{"compound": "orthorhombic Ba2MgBi2 (100)", "space_group": "Cmc21", "system": "slab thickness = 9.9 Å", "method": "hybrid DFT (HSE06)", "electron affinity [eV]": 2.86}